Simulation summary

r²SCAN gives 4H-SiC (P63mc) doped with 7.6×10²⁰ cm⁻³ V (1.56% of the Si sublattice) (neutral dopant in a periodic supercell, quasi-cubic site with 4 C neighbors, undoped r2SCAN lattice parameters, C_s site symmetry, without SOC) (remark: not checked against measurements; another form is close in energy, and other methods may prefer it) a shift on doping of the fourth-lowest level into which the conduction band edge splits (majority spin) of 0.063 eV and a spectral weight of the fourth-lowest level into which the conduction band edge splits (majority spin) of 33 %.